At the r2SCAN+rVV10 level, the reaction Mg(C5H5)2(g) → MgC5H5* + C5H5* (dissociative adsorption; MgC5H5 goes to the As atom and C5H5 to the Ga atom) at two bonded surface atoms (bare Ga and bare As) on GaAs(110) clean surface (lateral cell area of 1.35 nm²) shows a length of the new Mg-As bond in the product of 2.67 Å and a length of the new C-Ga bond in the product of 2.07 Å.